First-principles data

At the ωB97X-D3(BJ) level, gaseous MoCl5(hmds) (name: (bis(trimethylsilyl)amido)pentachloromolybdenum) shows a length of the shortest bond between central Mo and ligand Cl of 2.280 Å, a longest Mo(center)–Cl(ligand) distance of 2.369 Å, a d(Mo–N) of 1.831 Å, a minimum Cl-Mo-Cl angle of 79 deg, a maximum bond angle θ(Cl-Mo-Cl) of 161 deg and a narrowest Cl–Mo–N angle of 83 deg.